Within DFT (r2SCAN), alpha-AgNpO5Se is found to have an absolute local spin moment on Np including SOC of 1.52 μB.
Within DFT (r2SCAN), intermetallic Ta5Mn4Rh (space group P4/mmm, No. 123) is found to have an absolute local spin moment on Rh including SOC of 0.43 μB and a total spin magnetic moment with spin-orbit coupling of 0.73 μB per formula unit.